DFT-LDA gives Zn and Ti co-doped wurtzite AlN (12.5% and 12.5% of cation sites, respectively) (unstressed single-domain crystal, disorder represented by a single Al₃₆Zn₆Ti₆N₄₈ quasirandom cell) (remark: not checked against measurements) a piezoelectric stress coefficient e33 of 1.96 C/m², a piezoelectric stress coefficient e31 of -0.67 C/m², a piezoelectric stress coefficient e15 of -0.29 C/m² and an effective thin-film piezoelectric coefficient e31,f of -1.53 C/m². RPBE at r2SCAN's lattice gives the Hᵢ-Ag_Si associate in elemental silicon-I (charge -1, Cs symmetry, local vibrational mode: the highest of 2, mainly a stretch of Si-H) (remark: rough, as the stretch pulls hard on its neighbours) a harmonic mode frequency ω (64-site supercell, Brillouin zone sampled at one point) of 1695 cm-1. HSE06 (relaxed in HSE06) gives interstitial O in amorphous InGaZnO4 of low density (5.53 g/cm³) (at a site where it rests at charge 0 as a peroxide ion, with O bonded to Ga at 1.86 Å, and O bonded to Zn at 2.12 Å, Zn at 2.14 Å, In at 2.22 Å) (remark: a learned potential made the glass; not checked against measurements, and a related check on crystals missed; one site in one model; the glass itself moved as HSE06 relaxed it) a U_eff of -1.19 eV. harmonic transition-state theory on r2SCAN+rVV10//rev-vdW-DF2 predicts that CH₃C* dissociation into CH₃* and C* on the Si-terminated NiSi₂(111) surface (remark: the same calculation in rev-vdW-DF2 missed its lab check on barriers; a stray imaginary mode, so a lower structure may lie near) has a log10 of the forward rate coefficient in s⁻¹ at 200 °C of -10.5, a log10 of the forward rate coefficient in s⁻¹ at 300 °C of -6.2, a log10 of the forward rate coefficient in s⁻¹ at 400 °C of -3.2 and a log10(k_rev/s⁻¹) at 300 °C, per site at unit coverages of -3.0. PBEsol on r2SCAN+rVV10 geometries predicts that a shorted capacitor of wurtzite AlN (0001) between Hf-ended HfN(111) electrodes (8 cation planes thick, rock-salt HfN strained to fit the film, abrupt single-domain model) (remark: the same calculation in r2SCAN+rVV10 missed its lab check; includes any change in the interface's bonding) has a ferroelectric modulation of the electron barrier height (polarisation away from minus towards the electrode) of -1.53 eV. r2SCAN meta-GGA predicts that a Zn atom (bonded to 5 O at 1.92 to 2.17 Å) in amorphous In-Ga-Zn oxide (In:Ga:Zn = 3:1:1) (defect-free, quenched sample 1) (remark: such values missed their lab check; a learned potential made the glass) has a ⁶⁷Zn quadrupole coupling constant (C_Q) of 27.4 MHz and an EFG asymmetry parameter η of 0.82. PBE0-D3(BJ)//ωB97X-D3(BJ) predicts that gaseous MgCl(NCO) (name: chloro(isocyanato)magnesium) (remark: not checked against measurements) has a vertical IE of 10.52 eV, an adiabatic ionization potential of 10.44 eV, an E(neutral) − E(anion) with both at the neutral equilibrium geometry of 0.59 eV, an adiabatic electron affinity Eea of 1.26 eV and a VDE of the anion of 2.07 eV. DD-r2SCAN gives a Co_Si center in 4H-carborundum (h configuration on the Si sublattice, M(q = 0) = 1 μ_B, M(q = -1) = 2 μ_B, with the q = -1 state metastable) (remark: such values missed their lab check) a lattice relaxation energy in charge state 0, starting from the relaxed structure of charge state -1 of 0.32 eV, a Huang-Rhys parameter for charge state 0, from the relaxed geometry of charge state -1 of 4.8, a 1D effective phonon energy ħΩ, charge 0, 0/-1 CCD of 57 meV, a lattice relaxation energy in charge state -1, starting from the relaxed structure of charge state 0 of 0.36 eV, a Huang-Rhys parameter for charge state -1, from the relaxed geometry of charge state 0 of 5.1 and a 1D effective phonon energy ħΩ, charge -1, 0/-1 CCD of 62 meV. HSE06 hybrid DFT predicts that Si dangling bond with two Si and one O back bonds near the Si(001)/Al₂O₃ interface (0.6 Å into the Si from interface 1, the upper (001) face of Si against Al2O3, total charge 0, reaction: Si• + H2O → Si-OH + H) (remark: one path at one site in one model; the released atom ends up bonded, not free; an end point may not be fully relaxed; the path dips below its start; not checked against measurements) has an initial-state energy on the reaction path, measured from the bare neutral dangling bond and isolated H₂O of 0.03 eV. ωB97M-V/SMD//B3LYP-D4 gives Ta-N bond breaking at the oxidized surface of tantalum nitride (modeled by the cluster TaO(OH)₂-NHTaO(OH)₂) by an aqueous F⁻ etchant (3 additional explicit waters, etchant concentration 1 mol/L, via initial coordination of the entering group to the metal) (remark: this method missed its lab check; the metal has fewer neighbors than in many solids, so may react far more easily than its film; the metal may hold too few waters; ωB97M-V's barriers on metals are below measured ones; forms with a further bridge, which can be much lower, were left out) a largest free energy barrier at 25 °C measured from the reactants or any preceding minimum of 49.6 kJ mol⁻¹ and a log₁₀(k_TST/s⁻¹) per bond (25 °C, [etchant] = 1 M) of 4.1. DFT (PBEsol) gives IrGe₄ (space group P3₁21) (r2SCAN-relaxed structure) a ρλ along the a axis at constant λ of 54.6 ×10⁻¹⁶ Ω m², a ρλ along the c axis at constant λ of 22.2 ×10⁻¹⁶ Ω m² and a ρ×λ figure of merit (constant mean free path, from the isotropic average of the conductivity tensor) of 36.8 ×10⁻¹⁶ Ω m². ωB97M-V//ωB97X-D3(BJ) predicts that the gas-phase fragmentation of the loose ion–neutral complex CH₂FCH₂F⁻ to H⁻ + CH₂FCHF (parent molecule: 1,2-difluoroethane) (remark: not checked against measurements; the ion is at best metastable; a dipole-bound anion wouldn't show in this basis) has a fragmentation energy at 0 K of 2.68 eV.